Compound & Space group & Case & Functional & Remark & Lowest principal value of the force dipole tensor at defect charge q = -1, Fermi level at the top of the valence band (positive when it dilates the crystal) [eV] & Intermediate principal value of the elastic dipole tensor (positive = expansive) for charge state -1, Fermi level at the VBM [eV] & Highest elastic dipole principal value for the defect with charge -1, Fermi level at the top of the valence band (expansion positive) [eV] \\
\hline
α-Al$_2$O$_3$ & R-3c & hafnium replacing aluminum next to yttrium replacing aluminum (Hf$_{\mathrm{Al}}$–Y$_{\mathrm{Al}}$), in its lowest form at each charge & DFT (r2SCAN) & not checked against measurements & 35.3 & 45.6 & 56.9 \\